First-principles data

r2SCAN run on Ta at the coincidence interface of Ir(111) with Si-terminated 3C-SiC(111), substituting on the most compressed Ir site, one solute atom per 0.77 nm², matched at 4:3 surface cells, rotated by 30°, SiC strained by 1.9% and 1.9% (remark: not checked against measurements; an idealized interface, with no sites tried inside the SiC) finished: impurity segregation energy with respect to the substitutional position in bulk Ir (negative = attractive) = -0.09 eV